Q: What does MACE-MPA-0 (machine-learned potential) give for La3Mg4Lu in P4/mmm (+2.25% biaxial strain in the (001) plane)?
A: The strain energy Es is 4.491 meV per atom and the mean biaxial stress (tension positive) is 1.107 GPa.

Q: What does rev-vdW-DF2 give for ordered Bi2S0.5Se0.5Te2 in R3m (uniaxial [11-20] strain of +1%)?
A: The strain energy Es is 0.506 meV per atom and the uniaxial stress σ (positive in tension) is 0.511 GPa.

Task: estimate the PET-OMat-S (machine-learned potential) result for ordered CoGa0.8Al0.2 in P4/mmm (+1.5% strain along [110], no Poisson relaxation).
Answer: strain energy Es 2.322 meV per atom and uniaxial stress σ (positive in tension) 4.091 GPa

Q: What does BEEF-vdW give for TiGeSe in P4/nmm (uniaxial [100] strain of +1%)?
A: The strain energy Es is 0.859 meV per atom and the uniaxial stress σ (positive in tension) is 1.654 GPa.